First-principles data

GGA-PBEsol gives the orthorhombic InBa(001) surface in Cmcm (slab thickness = 5.5 Å) an electronic DOS in a window of about ±0.2 eV centered on the Fermi energy of 1.029 states/eV per atom.

r²SCAN predicts that monoclinic ordered In0.875Ga0.125As in Cm has an a-axis lattice constant of 14.83 angstrom, a lattice parameter b of 8.564 angstrom, a c-axis length of 7.408 angstrom and a β (conventional cell) of 109.5 degrees.

r²SCAN+rVV10 gives the (010) surface of SrMgH4 in Cmc21 (13.3 Å film) (remark: doubtful: it includes the strain energy of another functional's geometry) a surface energy σ of 0.47 J m⁻².

r²SCAN+SOC predicts that the hexagonal InLaSr(11-20) surface in P63/mmc (slab thickness = 11.2 Å) has a calculated band-gap energy of 0.00 eV.